Formula & Case & Method & Remark & Thermochemical threshold at 0 K [eV] \\
\hline
dissociative ionization of gaseous SiF$_2$(OH)$_2$ by electron impact to give SiF$_2$(OH) + OH⁺ + 2 e⁻ & - & ωB97M-V//ωB97X-D3(BJ) & not checked against measurements & 18.92 \\
Cl-atom loss on electron ionization of gaseous PClBr$_2$ (products: PBr$_2$⁺ + Cl + 2 e⁻) & - & ωB97M-V//ωB97X-D3(BJ) & not checked against measurements & 11.63 \\
the gas-phase dissociative ionization e⁻ + Hf(SH)3 → Hf(SH)2⁺ + SH + 2 e⁻ & - & CCSD(T)//ωB97X-D3(BJ) & not checked against measurements & 11.05 \\
gas-phase dissociative ionization e⁻ + TiF4(PMe3) → TiF4 + PMe3⁺ + 2 e⁻ & - & PBE0-D3(BJ)//ωB97X-D3(BJ) & not checked against measurements & 8.30 \\
gas-phase dissociative attachment (e + TaF$_5$(OH$_2$) → F + TaF$_4$(OH$_2$)⁻, anion made up of weakly associated fragments) & - & r2SCAN-D4//ωB97X-D3(BJ) & not checked against measurements & 4.91 \\
the gas-phase dissociative electron attachment e⁻ + TaCl(OEt) → TaCl + OEt⁻ & - & ωB97M-V//ωB97X-D3(BJ) & not checked against measurements; a ground state's spin is unsure; spin-contaminated & 3.81 \\
Br-atom loss on electron ionization of gaseous PO$_2$Br (products: PO$_2$⁺ + Br + 2 e⁻) & - & PBE0-D3(BJ)//ωB97X-D3(BJ) & not checked against measurements & 13.78 \\
the gas-phase dissociative electron attachment e⁻ + i-C3F7I → CF3CFICF2 + F⁻ & parent molecule: heptafluoro-2-iodopropane & B2GP-PLYP-D3(BJ)//ωB97X-D3(BJ) & not checked against measurements & 1.69 \\